DFT results

At the DD-RSH-CAM level, tetragonal Bi2OSe2 (No. 129) shows a calculated fundamental gap at the DD-RSH-CAM level of 0.90 eV.